DFT results

Ca3MgCdO5 (space group No. 44) by DFT (PBEsol) -> energy of mixing from Mg4CdO5 and Ca4CdO5 in the Immm structure 40.42 meV/atom